DFT results

Q: What does HSE06 give for Mg7RuMo16O56 (space group P1)?
A: The calculated electronic band gap is 2.32 eV.

Q: What does HSE06 give for AgAl2F8Na (space group Amm2)?
A: The formation energy is -3.17 eV/atom.

Q: What does r2SCAN+rVV10 give for SnTe4 (space group I41/a)?
A: The V/N is 34.7 Å^3/atom.

Q: What does HSE06 give for O6Sc2W (space group P2/c)?
A: The calculated minimum vertical gap between the valence and conduction bands is 4.73 eV and the calculated band gap in the presence of spin-orbit coupling is 4.64 eV.

Q: What does r2SCAN give for Pt4Si4Ti3V (space group P-43m)?
A: The magnetic moment is 0.08 μ_B/atom.

Task: estimate the r2SCAN result for C14 TiCr2 (space group P63/mmc) (no spin).
Answer: density 6.34 g cm⁻³, crystal binding energy relative to isolated atoms 3.77 eV/atom and density of states at the Fermi level 0.535 per eV per atom

Q: What does r2SCAN give for Sr3Hf2O7 (space group Ccce)?
A: The magnetic moment is 0.00 μ_B/atom.

Q: What does r2SCAN give for aluminum tantalate (space group I41/a)?
A: The density is 7.86 g cm⁻³, the E_compound − E_competing phases is 58 meV per atom and the crystal binding energy relative to isolated atoms is 6.97 eV/atom.
In the lab, AlTaO4 (alumotantite, Pbcn) shows a density of 7.47 g/cm³.

Q: What does r2SCAN+rVV10 give for Cl2MgO2Sr2 (space group I4/mmm)?
A: The density is 4.06 g cm⁻³, the E_compound − E_competing phases is 24 meV per atom and the crystal binding energy relative to isolated atoms is 4.98 eV/atom.

Q: What does r2SCAN give for Au2N11Ta12 (space group R-3m)?
A: The density is 15.62 g cm⁻³, the E_compound − E_competing phases is 41 meV per atom, the crystal binding energy relative to isolated atoms is 7.37 eV/atom and the density of states at the Fermi level is 0.07 per eV per atom.

Q: What does r2SCAN give for BBeCoNi (space group F-43m)?
A: The max. atomic moment is 0.82 μ_B, the magnetization is 0.00 T, the Fermi-level spin polarization magnitude is 0.00 % and the E(lowest non-FM order) − E(FM) is -37 meV per magnetic atom.

Task: estimate the r2SCAN+rVV10 result for BaO4Ra (space group P21/m).
Answer: magnetic moment 0.00 μ_B/atom

Q: What does r2SCAN give for Co2FeSi (space group Fm-3m)?
A: The V/N is 10.9 Å^3/atom.

Task: estimate the LDA result for Ni2Y (space group P6/mmm).
Answer: density 7.13 g cm⁻³, E_compound − E_competing phases 84 meV per atom and density of states at the Fermi level 1.25 per eV per atom

Q: What does r2SCAN+rVV10 give for O28ReS4Sb5 (space group P-1)?
A: The V/N is 12.1 Å^3/atom.

Q: What does r2SCAN give for LiO8Pa3 (space group Pm-3m)?
A: The self-trapping energy EST of a hole is 0.16 eV and the energy of the self-trapped hole level above the valence band maximum is 0.65 eV.

Task: estimate the r2SCAN+rVV10, without spin-orbit coupling, averaged at 300 K, over all directions result for NaO2Pr (space group I41/amd).
Answer: ⟨mh*⟩ 0.98 m₀

Q: What does r2SCAN+rVV10 give for Cd14GeSe16 (space group I-42m)?
A: The V/N is 28.1 Å^3/atom.

Task: estimate the r2SCAN+rVV10 result for Cs2F2GdH4Na (space group Imm2).
Answer: density 4.25 g cm⁻³, E_compound − E_competing phases 74 meV per atom and crystal binding energy relative to isolated atoms 3.26 eV/atom

Task: estimate the HSE06, as a correction to r2SCAN result for a Hf2O6Th(31-1) slab (space group C2/c) (remark: about 0.9 eV less on a face of like energy).
Answer: depth of the HSE06 conduction band minimum below the vacuum level 1.59 eV and E_vac − E_VBM (HSE06) 7.80 eV

Task: estimate the r2SCAN+rVV10 result for AgGeHgLiSe4 (space group I-4).
Answer: formation energy -0.48 eV/atom

Task: estimate the r2SCAN result for Co3Pd (space group P4/nmm).
Answer: magnetic moment 1.48 μ_B/atom

Q: What does HSE06+D3 give for In3P3Se4S8 (space group C2)?
A: The V/N is 24.2 Å^3/atom.

Q: What does r2SCAN+rVV10 give for the (100) surface of Mg2HgS3 (space group Cmc21)?
A: The surface energy γ is 0.54 J/m2.